Task: estimate the r2SCAN result for Sc$_5$Rh$_4$Sn (P4/mmm, #123).
Answer: states at Fermi level with spin-orbit coupling 0.30 per eV per atom

Q: What does r2SCAN give for ordered Hf$_{2.5}$Ti$_{0.5}$In (I4/mmm, #139)?
A: The states at Fermi level with spin-orbit coupling is 0.81 per eV per atom.

Task: estimate the r2SCAN result for Sc$_3$Au$_4$Zn$_2$ (C2/m, #12).
Answer: states at Fermi level with spin-orbit coupling 0.54 per eV per atom

Q: What does r2SCAN give for Ti3CrIr12 (P4/mmm)?
A: The states at Fermi level with spin-orbit coupling is 0.63 per eV per atom and the cohesive energy with spin-orbit coupling is 6.52 eV/atom.

Q: What does r2SCAN give for Y$_2$Pt$_2$Au (P4/mbm, #127)?
A: The states at Fermi level with spin-orbit coupling is 0.58 per eV per atom.

Q: What does r2SCAN give for TiNbZnSn (Pmmm, #47)?
A: The states at Fermi level with spin-orbit coupling is 0.48 per eV per atom.

Task: estimate the r2SCAN result for YbP5 (P21/m).
Answer: states at Fermi level with spin-orbit coupling 0.82 per eV per atom

Task: estimate the r2SCAN result for La$_4$AgAu$_3$ (Pmm2, #25).
Answer: states at Fermi level with spin-orbit coupling 0.65 per eV per atom

Task: estimate the r2SCAN result for Pt$_{15}$AlSn$_4$ (P4/mmm, #123).
Answer: states at Fermi level with spin-orbit coupling 0.39 per eV per atom

Q: What does r2SCAN give for Sc$_2$HfP (Cmcm, #63)?
A: The states at Fermi level with spin-orbit coupling is 0.66 per eV per atom and the cohesive energy with spin-orbit coupling is 5.19 eV/atom.

Task: estimate the r2SCAN result for Y$_7$Rh$_2$Te$_2$ (Imm2, #44).
Answer: states at Fermi level with spin-orbit coupling 0.66 per eV per atom

Task: estimate the r2SCAN result for WMn3Pd12 (P4/mmm).
Answer: states at Fermi level with spin-orbit coupling 0.53 per eV per atom

Task: estimate the r2SCAN result for ErIrGe (Pnma).
Answer: states at Fermi level with spin-orbit coupling 0.30 per eV per atom

Task: estimate the r²SCAN+rVV10 result for SrPtSb (P6$_3$/mmc, #194).
Answer: states at Fermi level with spin-orbit coupling 0.79 per eV per atom

Task: estimate the r2SCAN result for ScRuAuZn (Pmmm, #47).
Answer: states at Fermi level with spin-orbit coupling 0.22 per eV per atom

Q: What does r2SCAN give for TiV$_2$Au (P4$_2$/mmc, #131)?
A: The states at Fermi level with spin-orbit coupling is 0.93 per eV per atom.